{"compound": "orthorhombic TiV₁₄Mo", "space_group": "Cmmm", "method": "r²SCAN", "magnitude of CQ(Mo) [MHz]": 1.21, "max. NQR freq. (Mo) [MHz]": 0.350}
{"compound": "Ba2PaOsO8", "space_group": "P-1", "method": "r²SCAN", "average volume per atom [Å3/atom]": 18.6}
{"compound": "monoclinic Y₄S₃", "space_group": "C2/m", "method": "r²SCAN", "width of the hyperbolic frequency range [eV]": 0.00, "average imaginary part of the interband relative permittivity (800–2500 nm)": 31}
{"compound": "tetragonal Ni₂AuGa₂", "space_group": "P4/mbm", "method": "r²SCAN", "average imaginary part of the interband relative permittivity (800–2500 nm)": 21}